Crystal	Symmetry	Functional	V/N [Å3/atom]
NaCu₂VO₄	I-42m	r²SCAN+U	12